First-principles data

Crystal, Space group, Theory, Result
Sc3Al4, Immm, r2SCAN, mean Bader basin volume (Sc) 13.3 Å³; mean Bader basin volume (Al) 23.8 Å³
C10H7Br5O2, "Cc, no. 9", r²SCAN+rVV10, mean Bader basin volume (C) 8.9 Å³; mean Bader basin volume (H) 6.0 Å³; mean Bader basin volume (O) 15.7 Å³; mean Bader basin volume (Br) 33.6 Å³